compound & case & functional & remark & average defect scattering rate of 2 THz phonons from mass contrast alone [ns⁻¹] & average defect scattering rate of 3 THz phonons from mass contrast alone [ns⁻¹] & average defect scattering rate of 4 THz phonons from mass contrast alone [ns⁻¹] & average defect scattering rate of 6 THz phonons from mass contrast alone [ns⁻¹] & average defect scattering rate of 8 THz phonons from mass contrast alone [ns⁻¹] & average defect scattering rate of 12 THz phonons from mass contrast alone [ns⁻¹] \\
\hline
4H-SiC & substitutional chlorine impurity at the carbon site (Cl$_{\mathrm{C}}$), 4H, 1×10²⁰ cm⁻³ neutral defects on hexagonal carbon sites, each with 1 unpaired electron & HSE06 (partly with r2SCAN force constants) + T-matrix and Boltzmann transport & the same calculation in r2SCAN missed its lab check; leaves out scattering by the defect's spin or reorientation; from a small supercell, whose images affect the defect strongly & 0.052 & 0.28 & 1.0 & 8.0 & 47 & 22 \\